Computed values

CoNi2Si6 in I4/mmm
functional: MACE-MPA-0 (machine-learned potential)
ΔHf: -0.4 eV atom⁻¹